DFT results

r2SCAN+rVV10 gives an AlP (110)/RbNdO2 (10-14) stack a work of separation W_sep of 0.995 J/m2, a shortest interatomic distance across the interface of 1.78 Å and an interface dipole Δ of 3.49 eV.
r2SCAN+rVV10 gives a WN (10-10)/BaSe (100) stack (remark: this method failed a lab check: work of separation) a work of separation W_sep of 0.664 J/m2.
r2SCAN+rVV10 gives a ZnSiN2 (100)/AlN (10-10) stack a work of separation W_sep of 4.77 J/m2, a shortest interatomic distance across the interface of 1.78 Å and an interface dipole Δ of 0.767 eV.
r2SCAN+rVV10 gives a cubic ZnS (110)/BaZnOS (010) stack a work of separation W_sep of 0.324 J/m2, a shortest interatomic distance across the interface of 2.44 Å and an interface dipole Δ of 0.726 eV.